crystal	space group	case	theory	remark	result	experiment
TlLi$_{2}$AsS$_{4}$	#121	-	DFT (r2SCAN)	doubtful	harmonic average of the effective mass of holes over crystal directions 0.746 m₀	-
Al$_{2}$ZnSiP$_{4}$	#121	-	MACE-MPA-0+D3(BJ) (machine-learned potential)	without LO-TO splitting	highest optical phonon frequency at Γ 448 cm^-1	-
NiAgP	#216	-	DFT-PBEsol	-	lowest Γ-point phonon frequency excluding acoustic modes (imaginary reported as negative) 153.9 cm^-1	-
CoBr3	C2/m	-	r²SCAN+rVV10	without LO-TO splitting	highest optical phonon frequency at Γ 303 cm^-1	-
SnNiAu$_{2}$	#123	-	WC	-	calculated VBM–CBM gap 0.00 eV	-
chalcopyrite CdGeAs$_{2}$	-	at 2 GPa	evGW0@r²SCAN	-	calculated lowest direct bandgap 0.712 eV	CdGeAs2 (I-42d) at ambient pressure: band gap = 0.53 eV (0 K)
InK$_{4}$I$_{3}$Br$_{2}$	#12	+1% uniaxial strain along [010]	DFT (LDA)	-	calculated lowest direct bandgap 2.662 eV	-
AlAgPd$_{2}$	#123	-	DFT (r2SCAN)	-	ρ 9.588 g/cm³; mean nearest-neighbor separation 2.647 angstrom; a-axis lattice constant 2.917 angstrom; c lattice constant 7.079 angstrom; average Ag-site bond length (12 nearest neighbors) 2.890 angstrom	-
GaInB$_{2}$N$_{4}$	#121	-	DFT (r2SCAN)	-	harmonic average of the effective mass of holes over crystal directions 0.484 m₀	-
Sn$_{3}$AsO$_{4}$F$_{3}$	#146	on the lattice of Sn3PO4F3	DFT (r2SCAN)	-	lowest Γ-point phonon frequency excluding acoustic modes (imaginary reported as negative) 61.84 cm^-1; relative permittivity ε$_{r}$ (electronic contribution, averaged over directions) 3.653; long-wavelength index of refraction (isotropic average) 1.911; Δn (n$_{e}$ − n$_{o}$) 0.023	-
AcCuSeO6	P312	-	DFT-PBEsol	-	B$_{0}$ 137 GPa	-
BiBa$_{2}$K$_{2}$Sb	#115	-1.5% biaxial strain in the (100) plane	DFT-PBEsol	-	lowest Γ-point phonon frequency excluding acoustic modes (imaginary reported as negative) 28.63 cm^-1	-